NaBeVO4 (space group I-4) by DFT-r2SCAN → electron mass (in the ab plane) 4.1 m_e, electron mass (along c) 10 m_e